Calculated properties

Task: estimate the GGA-PBEsol result for AlSb [#205].
Answer: G_VRH 30.16 GPa, modulus of elasticity (Hill average) 76.25 GPa, single-crystal elastic constant C11 91.16 GPa, single-crystal elastic constant C12 35.24 GPa, single-crystal elastic constant C44 31.72 GPa and Poisson's ratio (Voigt–Reuss–Hill average) 0.264
Experimentally, AlSb (F-43m) has a shear modulus of 32.5 GPa (isotropic average), a Young's modulus of 83 GPa (polycrystal, 298 K) and a Poisson's ratio of 0.26 (polycrystal, 298 K).

Task: estimate the r²SCAN result for CsHSn [#11].
Answer: G_VRH 5.33 GPa, modulus of elasticity (Hill average) 13.97 GPa, Poisson's ratio (Voigt–Reuss–Hill average) 0.312, longitudinal wave speed cL in a polycrystal 2.182 km s⁻¹ and shear sound speed (polycrystalline) 1.141 km s⁻¹